DFT results

Calculations on gaseous CrH⁺ (quintet, cation of: chromium monohydride) with ωB97X-D3(BJ) yield a r(Cr-H) of 1.596 angstrom.
Calculations on gaseous CrH⁻ (quintet, anion of: chromium monohydride) with ωB97X-D3(BJ) (remark: a ground state's spin is unsure) yield a r(Cr-H) of 1.742 angstrom.